Calculated properties

Within r2SCAN, SC16 GaAs in Pa-3 (+2% uniaxial strain along [110], other dimensions held) is found to have a calculated band gap of 0.00 eV. In the lab, unstrained GaAs (cubic, F-43m) shows a band gap of 1.42 eV (direct).